At the r2SCAN+rVV10 level, a Cl atom (bonded to Ti, and to Zn of the surface) of intact adsorbed TiCl4 on bare amorphous InGaZnO4 (coverage 0.86 per nm²) (remark: one small patch, and a learned potential made the glass) shows a Cl–Ti bond length of 2.47 Å, a distance from adsorbate Cl to the bonded surface Zn atom of 2.27 Å and a height relative to the topmost heavy atom of the surface before adsorption of 0.6 Å.
According to r2SCAN+rVV10, a surface O atom (bonded to H and Si, and to Sn of the adsorbate; donating an H bond to O; 0.3 Å below the adsorbate-free surface's top heavy atom) beside intact adsorbed Sn(OMe)4 on (101)-oriented α-cristobalite SiO2 with a single-silanol surface concentration of 4.9 × 10¹⁴ cm⁻² (0.61 nm⁻² coverage) has an O–H bond length of 0.98 Å, an O–Si bond length of 1.65 Å, a d(O–Sn_ads) of 2.41 Å and a H···acceptor distance of the hydrogen bond donated to O of 1.89 Å.